Computed values

With rev-vdW-DF2//r2SCAN+rVV10, we obtain for the etch step (*Si)2(*SiH)SiCl + Cl(g) → Si-Cl-Si, with the radical bridging the two atoms whose bond has parted (Cl• breaking the Si-Si dimer bond) on (2×1)-reconstructed Si(100) carrying one H on every dimer atom (1.18 nm^2 surface supercell) (remark: not checked against measurements; the product isn't quite the equation's; without the halogen atom's spin-orbit coupling) a best-site reaction energy, ΔE<sub>r</sub>, with the separated reactants as the zero of energy of -1.85 eV.
Calculations on RhCl(ads) → Rh(ads) + Cl(ads) on O-covered Rh(211) (7.5 O atoms/nm²) (cell cross-section 1.07 nm^2) with rev-vdW-DF2 (remark: this method missed its lab check on clean surfaces' barriers; the layer rearranges into a higher form than its reference, and a lower one may exist; the barrier may be far too high, as the path may not begin at the reactant's lowest pose; the surface itself rearranges) yield a transition-state energy relative to the adsorbed reactant of 0.77 eV.
With ωB97M-V//ωB97X-D3(BJ), we obtain for the gas-phase dissociative electron attachment e⁻ + InMe2(OMe) → InMe(OMe)⁻ + CH3 (remark: not checked against measurements) a thermochemical onset at 0 K of 0.94 eV.
With r2SCAN-D4//ωB97X-D3(BJ), we obtain for the gas-phase dissociation InMe(dmae) → InMe + dmae (dmae: 2-dimethylaminoethoxo) (remark: not checked against measurements) a dissociation energy at 0 K of 2.25 eV.
With ωB97M-V/C-PCM//B3LYP-D4, we obtain for H<sub>2</sub>O<sub>2</sub> + Si(OH)(PH<sub>2</sub>)(SiH<sub>3</sub>)<sub>2</sub> → H<sub>2</sub>O + Si(OH)(PH<sub>2</sub>)(SiH<sub>3</sub>)(OSiH<sub>3</sub>) (in water) (1 molar in pure water, molecules treated as undissociated, explicit solvent omitted) (remark: checked against only a few measurements) a G(products) − G(reactants) at 25 °C of -527.3 kJ/mol.
Calculations on the aqueous conversion of [Cu(C3H2O4)(OH)(H2O)2]⁻ (square pyramidal, doublet, ligand bound by 2 carboxyl O) to [Cu(C3H2O4)(OH)(H2O)]⁻ (square planar, doublet, ligand bound by 2 carboxyl O) (balanced by liquid water; ligand, in any protonation state: malonate) with r2SCAN-D4/SMD//B3LYP-D4 with no outer waters (remark: not checked against measurements) yield a standard free energy change ΔG° at 25 °C of -1.8 kJ/mol.
Calculations on CH<sub>3</sub> adsorbed on the Hf/N termination of HfN(100) with RPBE//rev-vdW-DF2 (remark: the same calculation in rev-vdW-DF2 missed its lab check on binding energies; the program warned about an electronic state) yield a harmonic free energy of adsorption at 10 Pa and 200 °C of -1.05 eV, a harmonic free energy of adsorption at 10 Pa and 300 °C of -0.84 eV and a harmonic free energy of adsorption at 10 Pa and 400 °C of -0.62 eV.
Calculations on germanium at the tungsten position in 2H-WS<sub>2</sub> (space group P6<sub>3</sub>/mmc) (under the most favourable growth conditions for the dopant, Δμ_Ge = -1.2 eV and Δμ_W = -2.74 eV relative to the elemental phases) with r2SCAN+rVV10 with HSE06 band edges (remark: the defect may not keep this charge in a larger cell; not checked against measurements) yield a formation energy in the +2 charge state with the Fermi level at the valence band maximum of 4.73 eV.